orthorhombic perovskite NaSbO3; r²SCAN; average Bader volume of Na 7.5 Å3; average Bader volume of Sb 8.7 Å3; average Bader volume of O 13.4 Å3